Simulation summary

r2SCAN+rVV10 gives the etch step (*Si)GeCl3 → *SiCl + GeCl2(g) (GeCl2 leaving) on (111)-oriented silicon in which every top surface atom carries one H atom (1.15 nm² surface cell) (remark: its k-points omit Γ, so the gap may be too wide) a lowest unoccupied energy level of the slab relative to vacuum after the reaction step and removal of any gaseous product of -3.83 eV.
DFT-LDA predicts that the polar Pca2₁ phase of ZrO<sub>2</sub> with 3.12 cat.% Ca and compensating vacancies on 1.56% of O sites ((001) film, -3% biaxial strain, Zr<sub>31</sub>CaO<sub>63</sub> SQS cell, single domain, axis 1 = long axis, axis 3 ∥ P (fluorite reference)) (remark: not checked against measurements) has an elastic stiffness C<sub>11</sub> of 445 GPa, an elastic stiffness C<sub>22</sub> of 373 GPa, an elastic stiffness C<sub>33</sub> of 424 GPa, an elastic stiffness C<sub>23</sub> of 161 GPa, an elastic stiffness C<sub>13</sub> of 163 GPa and an elastic stiffness C<sub>12</sub> of 235 GPa.
PBEsol + defect scattering theory gives an Al vacancy (V<sub>Al</sub>) in AuAl<sub>2</sub> (space group Fm-3m, cubic) (remark: not checked against measurements; spin-orbit coupling would change it) a specific residual resistivity (dilute limit) of 9.60 μΩ cm per at.%.
binary-encounter-Bethe (BEB) theory on Hartree-Fock orbitals with an ωB97M-V threshold predicts that gaseous Ti(NEtMe)3 (name: tris(ethylmethylamido)titanium) (remark: not checked against measurements; Hartree-Fock's electronic state may differ from DFT's) has a σ<sub>ion</sub> (total, electron impact, 50 eV) of 32.5 Å², a σ<sub>ion</sub> (total, electron impact, 70 eV) of 34.7 Å², a σ<sub>ion</sub> (total, electron impact, 100 eV) of 33.9 Å², a σ<sub>ion</sub> (total, electron impact, 200 eV) of 27.1 Å², a σ<sub>ion</sub> (total, electron impact, 500 eV) of 16.0 Å² and a σ<sub>ion</sub> (total, electron impact, 1000 eV) of 9.72 Å².
r2SCAN+rVV10 gives hydroxylated β-Ga2O3(010), with 5.8 terminal OH and 5.8 bridging OH per nm², after replacing 8.7 OH per nm² by F (1.37 nm² cell) (remark: a rebuilt layer, which a real surface needn't reach) an E<sub>VBM</sub> − E<sub>vac</sub> for the upper half of the slab of -8.63 eV and an E<sub>CBM</sub> − E<sub>vac</sub> for the slab's top half of -5.09 eV.
DFT (r2SCAN) predicts that an O atom (neighbours Ga at 1.86 Å (which has 4 O), Ga at 1.90 Å (4 O), Zn at 2.03 Å (4 O), Zn at 2.27 Å (4 O)) in amorphous InGaZnO<sub>4</sub> with a low mass density of 5.24 g cm⁻³ (quenched, defect-free, sample ID 7) (remark: not checked against measurements; a learned potential made the glass) has an initial-state O 1s core-level shift (CLS) from the mean O binding energy in the defect-free film of 0.63 eV.
HSE06 on r2SCAN geometries predicts that an O atom (bonded to 4 In; 3.21 Å from the defect) at an O vacancy (charge 0; the missing O was bonded to 3 In; nearest metals In at 1.9 Å, In at 2.0 Å, In at 2.3 Å, In at 3.5 Å and In at 3.8 Å) in amorphous InGaZnO_x (In/Ga/Zn molar ratio 10/1/1) (remark: such values missed their lab check; a learned potential made the glass; it may ionize in a larger cell) has a ¹⁷O C_Q of 1.38 MHz.
DFT-LDA predicts that wurtzite GaN with Sc on 50% of the cation sites, with the dopants confined to every second basal plane (stress-free, Ga24Sc24N48 cell) (remark: the same calculation in r2SCAN+rVV10 missed its lab check) has an optical dielectric constant normal to the c-axis of 6.61 and an ε<sub>∞</sub>,∥ of 6.46.
DFT (r2SCAN) gives Re at the Σ7 (321)[-111] symmetric tilt grain boundary in bcc Mo (Mo-site substitution, d = 0.8 Å from the GB plane, GB area per solute 0.93 nm²) (remark: this method missed its lab check) an impurity segregation energy with respect to the substitutional position in bulk Mo (negative = attractive) of -0.16 eV.
r2SCAN+rVV10 gives the band of the antisymmetric Hf-O stretch of O bonded to three Hf (mixed with the Hf-F stretch of F bonded to Hf; skeletal bend at Hf bonded to F and five O; one mode per cell) on amorphous HfO<sub>2</sub> with 6.7 F atoms/nm² (cell area 1.2 nm²) (remark: not checked against measurements; one small patch, and a learned potential made the glass) an absolute IR intensity A per cell (E-field perpendicular to the surface) of 3.9 km/mol.
r2SCAN on r2SCAN+rVV10 geometries gives a C atom (in C2H6In; bonded to 3 H and In; one of 2 alike) of reacted InMe3 (split into C2H6In (on N) and CH3 (on Si)) on a-Si<sub>3</sub>N<sub>4</sub> with 4.3 NH<sub>2</sub>/nm² and 4.3 NH/nm² (adsorbate coverage of 0.86 per nm²) (remark: one small patch, and a learned potential made the glass; the surface is metastable, as it has a lower form; other products may be lower) a C Bader charge (ground state) of -0.36 e, a Bader charge of C with the core hole (hole charge included) of -1.21 e, a Bader electron gain ΔN of the adsorbate in response to core ionization (overestimates the transferred charge) of 0.18 and a spread of the C 1s initial-state shifts across like atoms (highest minus lowest) of 0.10 eV.
LAK on r2SCAN geometries predicts that an In atom (bonded to 5 O; 3.18 Å from the defect) at interstitial H (charge -1; as a hydroxyl; nearest metals Ga at 2.4 Å, Zn at 2.6 Å, Zn at 2.6 Å, In at 2.8 Å and Ga at 2.9 Å) in amorphous In-Ga-Zn oxide (In:Ga:Zn = 2:2:1) (remark: such values missed their lab check, which had only other elements; a learned potential made the glass; it may ionize in a larger cell; metals trap two of the electrons, and in HSE06 such forms are almost never as stable as charge +1; the sign means little, as η is near 1) has a ¹¹⁵In quadrupole coupling C_Q (eQV_zz/h) of 217 MHz.